First-principles data

At the GW (G0W0 from r2SCAN) level, CsRhSe<sub>2</sub> in R3m, No. 160 shows a calculated smallest direct gap of 1.749 eV.
According to DFT (LDA), Na<sub>2</sub>InGaSe<sub>4</sub> in I-42m, No. 121 has a hole mass (harmonic mean over directions) of 1.070 m_e, an elastic constant C11 of 43.58 GPa, an elastic constant C12 of 40.46 GPa, an elastic constant C13 of 27.96 GPa and an elastic constant C33 of 61.48 GPa.
At the DFT-r2SCAN level, W<sub>2</sub>Nb<sub>2</sub>CN<sub>3</sub> in Amm2, No. 38 (lattice parameters set to Ta<sub>2</sub>Nb<sub>2</sub>CN<sub>3</sub> values) shows a density of states within about 0.2 eV of the Fermi level of 0.270 states/eV per atom.
According to GAM, Li<sub>2</sub>LaInO<sub>4</sub> in I-42m, No. 121 (remark: without LO-TO splitting) has a highest zone-center phonon frequency of 522 cm⁻¹.
According to PBE0-1/3, AcTlSe<sub>2</sub> in R-3m, No. 166 has a calculated band gap of 3.54 eV.
At the DFT-PBEsol level, CuAlSTe in Cc (+3% biaxial strain in the (001) plane, other dimensions held) (remark: doubtful) shows a mean electronic relative permittivity of 8.922 and a long-wavelength refractive index (mean over directions) of 2.987.
At the DFT-r2SCAN level, Ca4AsTe2Cl in I4/mmm shows a lowest optical phonon at the zone centre (negative if imaginary) of 46.47 cm⁻¹, a mean electronic relative permittivity of 5.551 and a long-wavelength refractive index (mean over directions) of 2.356.
At the DFT-r2SCAN level, EuLiSF in P4/nmm, No. 129 shows a formation energy of -2.73 eV per atom.
At the DFT (LDA) level, CoAlGe in P4/nmm, No. 129 shows a net magnetic moment of 0.12 μB per atom.
According to HSE06+D3, Sr<sub>2</sub>SCl<sub>2</sub> in P-3m1, No. 164 (lattice parameters set to Ca<sub>2</sub>SCl<sub>2</sub> values) (remark: without LO-TO splitting) has a highest zone-center phonon frequency of 278 cm⁻¹.
According to MACE-MPA-0 (machine-learned potential), ordered Sn<sub>0.1</sub>Ge<sub>0.3</sub>Si<sub>0.6</sub> in I-4m2, No. 119 (remark: without LO-TO splitting) has a highest zone-center phonon frequency of 389 cm⁻¹.
According to DFT-HSE06, BaAu in P63/mmc has a calculated band gap of 0.00 eV.
At the DFT-HSE06 level, ordered Ge<sub>0.6</sub>Si<sub>0.4</sub> in R-3m, No. 166 shows a calculated smallest direct gap of 1.323 eV.
According to PET-OMat-S (machine-learned potential), Sc<sub>2</sub>TiAl in Fm-3m, No. 225 has a lowest optical phonon at the zone centre (negative if imaginary) of 162.9 cm⁻¹.
According to PET-MAD-S 1.6 (machine-learned potential), TiTaAuC in R3m has a bulk modulus of 167 GPa.
According to RPA@r2SCAN, palladium in R-3m, No. 166 has an energy relative to the fcc structure of 84.53 meV/atom.
According to DFT-PBEsol, ScGaO3 in C2/m has a volume of 11.9 Å³ per atom.
According to DFT-PBEsol, BeMg<sub>2</sub>CdTe<sub>4</sub> in P-42m, No. 111 has a calculated band gap of 1.78 eV.
At the DFT-HSE06 level, full-Heusler HfPd<sub>2</sub>Sn shows a lowest optical phonon at the zone centre (negative if imaginary) of 93.84 cm⁻¹.
According to GW (G0W0 from PBE), half-Heusler TiCoSb in F-43m (-0.75% biaxial strain in the (001) plane) has a calculated band gap of 1.44 eV.
At the DFT-HSE06 level, Al<sub>2</sub>CTe in I-42d, No. 122 shows a calculated smallest direct gap of 1.397 eV.
According to DFT-r2SCAN, Gd<sub>3</sub>ScN in Pm-3m, No. 221 has an elastic constant C44 of 50.27 GPa, a largest spin moment on one atom of 7.215 μB, a Poisson's ratio (Hill average) of 0.252, a longitudinal speed of sound in a polycrystal of 4.199 km/s, a transverse speed of sound in a polycrystal of 2.417 km/s and an elastic Debye temperature of 274.5 K.
According to r2SCAN+D3(BJ)-ATM, SrSnF<sub>6</sub> in P312, No. 149 (+3.6% [11-20]/[1-100] shear strain) has an energy relative to the unstrained cell of 0.381 meV/atom and a shear stress of 0.204 GPa.
At the SevenNet-0 (machine-learned potential) level, MnMoN<sub>2</sub> in P6<sub>3</sub>/mmc, No. 194 (remark: not the ground state) shows a formation energy of -0.37 eV per atom.
At the HSE12s level, hcp Ca in P63/mmc shows a density of states within about 0.4 eV of the Fermi level of 1.015 states/eV per atom.
At the DFT-PBEsol level, HfIrRhIn in I-4m2 shows a density of states within about 0.2 eV of the Fermi level of 0.248 states/eV per atom, a mean Fermi velocity of 7.660 10⁵ m/s, a shear modulus (Hill average) of 94.39 GPa, a Young's modulus (Hill average) of 246.0 GPa, an elastic constant C11 of 297.6 GPa and an elastic constant C12 of 148.0 GPa.
According to DFT-PBEsol, In3GaP2Sb2 in Cm (remark: without LO-TO splitting) has a highest zone-center phonon frequency of 317 cm⁻¹.
According to DFT-PBEsol, beta-tritin tetranitride has a lowest optical phonon at the zone centre (negative if imaginary) of 35.38 cm⁻¹.
At the DFT (LDA) level, Ca<sub>2</sub>Al<sub>2</sub>Se<sub>5</sub> in P-3m1, No. 164 shows a volume of 24.6 Å³ per atom.
According to PET-OMAD-S (machine-learned potential), Zr<sub>2</sub>Ti<sub>2</sub>SiGe in Imma, No. 74 has a formation energy of -0.83 eV per atom.
According to r2SCAN+D3(BJ), 3R-niobium(IV) sulfide in R3m, No. 160 (+1.5% [11-20]/[0001] shear strain) has a mean distance to the nearest neighbour of 2.470 Å, a shortest distance from Nb to its first shell of neighbours of 2.469 Å and a longest distance from Nb to its first shell of neighbours of 2.476 Å.
According to BEEF-vdW, SiBiSe3 in R-3 has a lowest optical phonon at the zone centre (negative if imaginary) of 30.04 cm⁻¹.